Computed values

formula & system & theory & remark & Gibbs energy of the Ti–N cleavage transition state (TS2) at 25 °C measured from the reactants at infinite separation [kJ mol⁻¹] \\
\hline
the aqueous cleavage of the Ti-N bond of Ti(OH)3-NHTi(OH)3 (a cluster model of the oxidised surface of a nitride of Ti) by NH2OH (by its O) & 3 further explicit waters, etchant at 1 mol/L, a path on which the metal first binds the new group & LC-ωPBE-D3(BJ)/SMD//B3LYP-D4 & this method missed its lab check; no saddle was found, so a constrained structure stands in for it; includes the metal's uptake of water; the metal may hold too few waters; forms with a further bridge, which can be much lower, were left out & -12.8 \\